Computed values

crystal  space group  case  functional  remark  result
Ni3Al  Pm-3m  I bound to the Ni vacancy, 11 Ni and 1 Al neighbouring I, after migration of one Al from its own sublattice to that of Ni, energy to create the vacancy included, I supplied by HI liberating H2, Ni removed to a pure Ni reservoir  PBEsol on rescaled r2SCAN geometries  not checked against measurements; run without spin, though r2SCAN would give the crystal moments  solution energy E_sol excluding zero-point energy 2.47 eV; solution energy with zero-point vibrational energy (ZPVE) evaluated at the r2SCAN level 2.49 eV
Ta  P42/mnm  C–vacancy complex, the lowest of the inequivalent Ta sites, C next to 7 Ta, host Ta displaced off the lattice sites, including the vacancy's formation, C taken from CH4 with release of H2  RPBE on rescaled r2SCAN geometries  not checked against measurements  solution energy E_sol excluding zero-point energy 3.32 eV; solution energy with zero-point vibrational energy (ZPVE) evaluated at the r2SCAN level 2.77 eV
Ir_i in amorphous ZrSiO4  -  charge -1, Fermi level at the gap centre, ⟨lowest-energy site⟩ averaged over the simulation cells  HSE06 on r2SCAN geometries  not checked against measurements; a learned potential made the glass  solution energy relative to a free Ir atom -1.81 eV
RhSi  Pnma  potassium substituting for rhodium, chemical potentials bounded by the elemental phases or spontaneous vacancy formation, competing compounds not considered  PBEsol on r2SCAN geometries  not checked against measurements  solution energy of K under Rh-rich conditions, relative to bulk K 6.10 eV; solution energy of K under Si-rich conditions, relative to bulk K 4.33 eV
PtAl2  Fm-3m  nitrogen interstitial defect, energetically most favorable site, N supplied by NH3 precursor, H2 given off  PBEsol on rescaled r2SCAN geometries  not checked against measurements; the lowest interstitial has a host atom off its site, which may take a high barrier to reach; in the undisturbed crystal it would dissolve less, bind to vacancies much more strongly and perhaps move faster  solution energy E_sol excluding zero-point energy 1.46 eV; solution energy with zero-point vibrational energy (ZPVE) evaluated at the r2SCAN level 1.03 eV
interstitial W solute atom in hydrogen-containing amorphous silicon nitride (SiN:H, 20% H)  -  charge +3, Fermi level at the gap centre, ⟨lowest-energy site⟩ averaged over the simulation cells  HSE06 on r2SCAN geometries  not checked against measurements; the glass is a bond-switching model; the glass settled further in some cells  solution energy relative to a free W atom -1.39 eV
ZrC  Fm-3m  interstitial Au  r2SCAN  not checked against measurements; it pushes an atom of C off its site  dissolution energy of Au, referenced to bulk Au 6.50 eV
Co_i in amorphous TeO2  -  q = 0, average of the lowest-energy sites of the cells  HSE06 on r2SCAN geometries  not checked against measurements; a learned potential made the glass  solution energy relative to a free Co atom -4.12 eV
Ni2Si  Pnma  interstitial Pd  r2SCAN  not checked against measurements; it pushes an atom of Ni off its site  dissolution energy of Pd, referenced to bulk Pd 3.11 eV
Mo3Si  Pm-3n  titanium substituting for molybdenum, chemical potentials bounded by the elemental phases or spontaneous vacancy formation, competing compounds not considered  RPBE on r2SCAN geometries  not checked against measurements  solution energy of Ti under Mo-rich conditions, relative to bulk Ti -0.81 eV; solution energy of Ti under Si-rich conditions, relative to bulk Ti -1.22 eV
ruthenium interstitial in amorphous SiBCN with 8% hydrogen  -  charge +1, Fermi level at the gap centre, ⟨lowest-energy site⟩ averaged over the simulation cells  r2SCAN  not checked against measurements; the glass is a bond-switching model; the guest binds to a flaw of the glass in some cells; the glass settled further in some cells; charge or spin leaves the guest in some cells  E_sol (ref. bulk Ru) 1.90 eV
an extra Sb atom in amorphous sp²-bonded BN  -  charge -1, Fermi level at mid-gap, mean over cells' lowest sites  HSE06 on r2SCAN geometries  not checked against measurements; the glass is a bond-switching model; the guest binds to a flaw of the glass in some cells; an electronic state is unsure; the glass settled further in some cells  solution energy relative to a free Sb atom -0.98 eV
TiTaN2  I41/amd  gallium substituting for tantalum, alloy with an ordered atomic arrangement  PBEsol on r2SCAN geometries  not checked against measurements  dissolution energy of Ga with elemental bulk Ga and Ta as reference states 2.73 eV
MoP  P-6m2  N bound to the P vacancy, N coordinated by 6 Mo, vacancy formation energy included, N referenced to N2 gas and removed P to elemental P  PBEsol on rescaled r2SCAN geometries  not checked against measurements  solution energy E_sol excluding zero-point energy 2.06 eV; solution energy with zero-point vibrational energy (ZPVE) evaluated at the r2SCAN level 2.04 eV
VN  P-6m2  Mg on V's site  optB86b-vdW on r2SCAN geometries  not checked against measurements; a structure wasn't relaxed in its final electronic state  dissolution energy of Mg with elemental bulk Mg and V as reference states 3.16 eV
Ni_i in amorphous MgAl2O4  -  q = 0, average of the lowest-energy sites of the cells  r2SCAN+rVV10 on r2SCAN geometries  not checked against measurements; a learned potential made the glass  E_sol (ref. bulk Ni) 2.37 eV; solution energy relative to a free Ni atom -2.47 eV
an extra Mo atom in amorphous MgAl2O4  -  charge +2, Fermi level at mid-gap, mean over cells' lowest sites  r2SCAN  not checked against measurements; a learned potential made the glass  E_sol (ref. bulk Mo) 3.33 eV; solution energy relative to a free Mo atom -2.28 eV
ZrN  Fm-3m  rhodium substituting for nitrogen, chemical potentials bounded by the elemental phases or spontaneous vacancy formation, competing compounds not considered  r2SCAN  not checked against measurements  solution energy of Rh under Zr-rich conditions, relative to bulk Rh 2.33 eV; solution energy of Rh under N-rich conditions, relative to bulk Rh 4.54 eV
NbN  P-6m2  silver substituting for nitrogen  r2SCAN  not checked against measurements  Ag impurity formation energy, referenced to bulk Ag and N2 11.78 eV
MoSi2  I4/mmm  phosphorus interstitial defect, energetically most favorable site, gaseous P2 as the P reservoir  r2SCAN+rVV10 on rescaled r2SCAN geometries  not checked against measurements  solution energy E_sol excluding zero-point energy 4.59 eV; solution energy with zero-point vibrational energy (ZPVE) evaluated at the r2SCAN level 4.64 eV
Pd2Si  P-62m  indium substituting for silicon, lowest-energy inequivalent site  RPBE on r2SCAN geometries  not checked against measurements  dissolution energy of In with elemental bulk In and Si as reference states 0.58 eV
TiN  Fm-3m  osmium substituting for nitrogen, chemical potentials bounded by the elemental phases or spontaneous vacancy formation, competing compounds not considered  PBEsol on r2SCAN geometries  not checked against measurements  solution energy of Os under Ti-rich conditions, relative to bulk Os 6.97 eV; solution energy of Os under N-rich conditions, relative to bulk Os 9.51 eV
TaN  P-62m  ruthenium substituting for nitrogen  optB86b-vdW on r2SCAN geometries  not checked against measurements; may not be converged with the cell's size  Ru impurity formation energy, referenced to bulk Ru and N2 7.83 eV
Ta4N5  I4/m  cadmium interstitial defect  PBEsol on r2SCAN geometries  not checked against measurements  dissolution energy of Cd, referenced to bulk Cd 4.32 eV
W dissolved interstitially in a-Si:H with 10% H  -  charge +2, Fermi level at the gap centre, ⟨lowest-energy site⟩ averaged over the simulation cells  DD-PBE0 on r2SCAN geometries  not checked against measurements; a learned potential made the glass; charge or spin leaves the guest in some cells; an electronic state is unsure  solution energy relative to a free W atom -7.07 eV
V  Im-3m  Cl–vacancy complex, chlorine uptake from HCl with H2 evolution, at a site bordered by 10 V, counting the cost of creating the vacancy  r2SCAN  not checked against measurements; run without spin, though r2SCAN would give the crystal moments  solution energy E_sol excluding zero-point energy 1.93 eV; heat of solution with zero-point correction 1.92 eV
TiSi  Pnma  iridium substituting for titanium, chemical potentials bounded by the elemental phases or spontaneous vacancy formation, competing compounds not considered  optB86b-vdW on r2SCAN geometries  not checked against measurements  solution energy of Ir under Ti-rich conditions, relative to bulk Ir 1.80 eV; solution energy of Ir under Si-rich conditions, relative to bulk Ir 0.25 eV
glassy TiO2  -  one triplet O2 molecule, most favorable site in one cell, center to nearest glass atom 2.29 Å before insertion, shortest contact after insertion 2.48 Å for O–O  r2SCAN+rVV10  not checked against measurements; a learned potential made the glass; bonds of the glass change; the search can miss sites where the gas takes an electron or reacts  incorporation energy E_inc (free-gas reference, negative means bound) 0.88 eV; E_sol(with ZPE) − E_sol(without ZPE) 0.06 eV
W2C  P-31m  niobium substituting for tungsten  RPBE on r2SCAN geometries  not checked against measurements  dissolution energy of Nb with elemental bulk Nb and W as reference states -1.02 eV
an extra Co atom in amorphous MgAl2O4  -  charge -1, Fermi level at mid-gap, mean over cells' lowest sites  r2SCAN+rVV10 on r2SCAN geometries  not checked against measurements; a learned potential made the glass  E_sol (ref. bulk Co) 4.50 eV; solution energy relative to a free Co atom -0.39 eV
Ru2Al3  I4/mmm  manganese substituting for ruthenium, chemical potentials bounded by the elemental phases or spontaneous vacancy formation, competing compounds not considered  RPBE on r2SCAN geometries  not checked against measurements  solution energy of Mn under Ru-rich conditions, relative to bulk Mn 0.96 eV; solution energy of Mn under Al-rich conditions, relative to bulk Mn -0.72 eV
WN  Pm-3m  Fe on W's site  PBEsol on r2SCAN geometries  not checked against measurements  dissolution energy of Fe with elemental bulk Fe and W as reference states 1.76 eV